Calculated properties

The (110) surface plane of YRu₄Sn₆ in I4̄2m, tetragonal (outermost layer YRu₂Sn₂, subsurface RuSn) was studied in r2SCAN, where its E_vac − E_F equals 4.11 eV. The (001) surface plane of ZrMoN₂ in Pnma, orthorhombic (outermost layer Mo, subsurface 2 N) was studied in r2SCAN, where its E_vac − E_F equals 3.82 eV. Within r2SCAN, the (100) surface of HfMnSi in Pnma (ending in Hf over Hf) is found to have an E_vac − E_F of 3.86 eV. The (001) surface plane of Zr₂Sb in I4/mmm, tetragonal (outermost layer Zr, subsurface Sb) was studied in r2SCAN, where its E_vac − E_F equals 3.26 eV. Within r2SCAN, the (010) surface plane of Li₄(O₂)₃ in Cc, monoclinic (outermost layer O (out of 3 O), subsurface 2 O, O, 2 Li, 2 Li, O, 2 O, 3 O, 2 Li, 2 Li, 3 O, 2 O, O, 2 Li, 2 Li, O, 2 O, 3 O and 2 Li) is found to have an E_vac − E_F of 5.71 eV. The (101̄0) surface plane of GdPdZn in P6̄2m, hexagonal (outermost layer Zn, subsurface Pd) was studied in r2SCAN, where its E_vac − E_F equals 3.90 eV. Within r2SCAN, the (310) surface of BaPt4Si4 in I4/m (ending in Si over Pt) is found to have an E_vac − E_F of 3.86 eV. The (0001) surface of BaPd3Cu2 in P6/mmm (ending in 3 Pd over BaCu2) was studied in r2SCAN, where its E_vac − E_F equals 5.10 eV.